DFT results

With r2SCAN+rVV10, we obtain for a surface C atom (bonded to 3 H, and to C of the adsorbate; 0.2 Å above the adsorbate-free surface's top heavy atom) beside reacted MeCHO (turned into C3H7O (with CH3 from the slab, on Si)) on OSiMe3- and OH-terminated amorphous SiO₂ (2.1 and 2.1 per nm², respectively) (surface coverage 0.69 nm⁻²) (remark: one small patch, and a learned potential made the glass; the surface is metastable, as it has a lower form; other products may be lower) a C–H bond length of 1.09 Å and a surface–adsorbate C–C bond distance of 1.52 Å.

Calculations on Cl adatom on mixed-terminated (Ru/Si) CsCl-type RuSi(110) in the presence of 14.4 adsorbed F per nm² (slab area 0.97 × 10⁻¹⁴ cm² per cell) with optB88-vdW//rev-vdW-DF2 (remark: the same calculation in rev-vdW-DF2 missed its lab check on clean surfaces; the surface itself rearranges; the layer rearranges into a lower form than its reference; an adsorbed state may be short-lived; the layer has a lower arrangement that the search missed; the search may have missed a lower arrangement of the layer; may include a further rebuilding of the surface; the layer is metastable) yield a ΔE_ads (negative for stable adsorption) of -2.15 eV.